First-principles data

Task: estimate the the study of a defect (r2SCAN, along one configuration coordinate) result for a Ge atom occupying an As lattice site (Ge_As) in Al4As3GaP2 [P21].
Answer: width of the acceptor-related luminescence band at room temperature 0.21 eV and defect Huang-Rhys factor S 3.7

Q: What does the study of a defect (r2SCAN+rVV10, along one configuration coordinate) give for a P atom occupying a S lattice site (P_S) in H2S3Si2 [Pnma]?
A: The width of the acceptor-related luminescence band at room temperature is 0.43 eV and the defect Huang-Rhys factor S is 6.4.